Computed values

With PBEsol+DMFT at 600 K, we obtain for Co₂Mn₃O₈ (space group Pmn2₁) a share of one kind of magnetic ion in the states at the poorer edge of the gap by DMFT of 28 % and a mean lasting moment of the Co atoms by DMFT of 2.83 μB.